* α-cristobalite SiO2(101) with 4.9 single Si-OH groups per nm², reaction O-SiMe3* + SiH2Cl2 → O-SiH2Cl* + SiMe3Cl (inhibitor's displacement; following O-H* + SiMe3(NMe2) → O-SiMe3* + HNMe2; the grafted Si is bonded to one O of the surface), 1.63 nm² simulation cell: transition-state theory on r²SCAN+rVV10 (remark: not checked against measurements) log10 of the gas-surface reaction rate in s⁻¹ per free site at a reactant gas pressure of 1 Torr and 100 °C -25.6, log10 of the gas-surface reaction rate in s⁻¹ per free site at a reactant gas pressure of 1 Torr and 200 °C -20.3, log10 of the gas-surface reaction rate in s⁻¹ per free site at a reactant gas pressure of 1 Torr and 300 °C -16.9, log10 of the gas-surface reaction rate in s⁻¹ per free site at a reactant gas pressure of 1 Torr and 400 °C -14.4, base-10 logarithm of the rate constant (s⁻¹) at 100 °C, with the adsorbed state as the initial state -19.3, base-10 logarithm of the rate constant (s⁻¹) at 200 °C, with the adsorbed state as the initial state -13.0
* (111) surface of silicon with one H atop every top-layer Si atom, etch step (*Si)SiF3 + HF(g) → *SiH + SiF4(g) (HF breaking the last Si-Si back bond), in-plane supercell area: 1.15 nm2: transition-state theory on r²SCAN+rVV10 (remark: this method missed its lab check on barriers) log10 of the rate of passing over the activation barrier in s⁻¹ per available site, gas reactant at 1 Torr, 25 °C -16.1, log10 of the rate of passing over the activation barrier in s⁻¹ per available site, gas reactant at 1 Torr, 250 °C -8.1, log10 of the rate of passing over the activation barrier in s⁻¹ per available site, gas reactant at 1 Torr, 600 °C -3.8, base-10 logarithm of the forward rate constant in s⁻¹ at 25 °C, with the adsorbed state as the initial state -10.2, base-10 logarithm of the forward rate constant in s⁻¹ at 250 °C, with the adsorbed state as the initial state -1.0